Relaxed structures from a DFT study of these cases:
- solid Os(cod)(acac)2; molecular crystal, hypothetical packing copied from the Ru analogue
- gaseous Os(cod)(acac)2; hypothetical packing copied from the Ru analogue

They can include metastable forms, forms that only their symmetry keeps from distorting, and reference structures, such as a clean host or a free molecule. Many lattices were held, and may come from another functional.

The crystal (OsC18H26O4), relaxed in rev-vdW-DF2 with the lattice free:
{"group": "P2_1/c", "cell": {"a": 7.778, "b": 15.966, "c": 14.634, "beta": 107.02}, "sites": [["C", "4e", 0.0126, 0.6115, 0.4165], ["C", "4e", 0.035, 0.6343, 0.5219], ["C", "4e", 0.0719, 0.593, 0.0771], ["C", "4e", 0.0793, 0.1804, 0.1526], ["C", "4e", 0.1099, 0.1935, 0.9668], ["C", "4e", 0.1149, 0.0841, 0.4391], ["C", "4e", 0.1575, 0.6466, 0.0287], ["C", "4e", 0.1825, 0.0213, 0.381], ["C", "4e", 0.2387, 0.6741, 0.7663], ["C", "4e", 0.2451, 0.0404, 0.8172], ["C", "4e", 0.2673, 0.1838, 0.1989], ["C", "4e", 0.2961, 0.1815, 0.0127], ["C", "4e", 0.3014, 0.1015, 0.7531], ["C", "4e", 0.3597, 0.6477, 0.0555], ["C", "4e", 0.3733, 0.1053, 0.0741], ["C", "4e", 0.401, 0.1211, 0.1817], ["C", "4e", 0.4395, 0.6665, 0.7898], ["C", "4e", 0.4853, 0.1177, 0.7682], ["H", "4e", 0.0071, 0.7111, 0.3104], ["H", "4e", 0.0382, 0.5765, 0.5644], ["H", "4e", 0.0633, 0.0525, 0.1028], ["H", "4e", 0.0739, 0.23, 0.9001], ["H", "4e", 0.0932, 0.5335, 0.8633], ["H", "4e", 0.1129, 0.0579, 0.8241], ["H", "4e", 0.1465, 0.5996, 0.4078], ["H", "4e", 0.1582, 0.5509, 0.1295], ["H", "4e", 0.1663, 0.665, 0.5517], ["H", "4e", 0.1689, 0.6219, 0.7221], ["H", "4e", 0.186, 0.0511, 0.3133], ["H", "4e", 0.1961, 0.7328, 0.7258], ["H", "4e", 0.1977, 0.6784, 0.8319], ["H", "4e", 0.2332, 0.5231, 0.2859], ["H", "4e", 0.2852, 0.0505, 0.0494], ["H", "4e", 0.3098, 0.2147, 0.2692], ["H", "4e", 0.3201, 0.0016, 0.4197], ["H", "4e", 0.3437, 0.0377, 0.8883], ["H", "4e", 0.3897, 0.212, 0.9798], ["H", "4e", 0.3945, 0.0614, 0.2192], ["H", "4e", 0.4073, 0.6509, 0.9918], ["H", "4e", 0.4094, 0.705, 0.0975], ["H", "4e", 0.4193, 0.5931, 0.099], ["H", "4e", 0.4208, 0.5866, 0.6708], ["H", "4e", 0.4625, 0.6461, 0.286], ["H", "4e", 0.4964, 0.5892, 0.4371], ["O", "4e", 0.0812, 0.699, 0.9614], ["O", "4e", 0.1722, 0.1328, 0.6855], ["O", "4e", 0.2361, 0.1268, 0.4998], ["O", "4e", 0.4747, 0.2097, 0.6362], ["Os", "4e", 0.1957, 0.2227, 0.5872]]}

A free molecule (18 C, 26 H, 4 O and 1 Os atoms), relaxed in rev-vdW-DF2:
49
pbc="F F F"
H 0.693 -3.462 -2.43
H 3.613 2.306 0.056
H -2.388 -2.191 -3.318
H -0.93 -2.995 -3.985
H -1.18 -1.233 -4.189
H 2.452 -4.188 -1.104
H 2.148 -3.906 0.638
H 3.301 -2.875 -0.225
H 2.799 1.237 -3.138
H 1.987 2.795 -2.917
H 3.631 2.554 -2.25
H 2.43 2.179 3.295
H 3.94 2.187 2.326
H 3.302 0.663 3.019
H -3.957 -1.173 1.117
H -3.305 -1.433 -0.507
H -1.521 0.707 3.795
H -2.921 0.598 2.737
H -4.007 0.777 -0.748
H -3.751 1.194 0.941
H -2.231 2.835 2.295
H -0.533 2.464 2.623
H -1.503 -2.247 0.866
H -0.407 -0.977 2.599
H -1.886 1.593 -1.336
H -0.498 2.784 0.237
O -1.073 -0.756 -1.594
O 1.124 -1.482 0.206
O 0.923 0.932 -1.334
O 1.086 0.753 1.587
C 0.454 -2.614 -1.789
C 2.66 1.778 0.073
C -0.599 -1.789 -2.206
C 1.245 -2.44 -0.64
C 2.03 1.561 -1.165
C 2.194 1.36 1.326
C -1.308 -2.085 -3.503
C 2.349 -3.418 -0.329
C 2.663 2.072 -2.434
C 3.027 1.623 2.555
C -3.162 -0.851 0.416
C -1.826 0.724 2.738
C -3.304 0.654 0.091
C -1.435 2.085 2.118
C -1.795 -1.193 0.978
C -1.173 -0.454 2.018
C -1.972 1.298 -0.284
C -1.132 1.979 0.636
Os -0.255 0.068 0.141
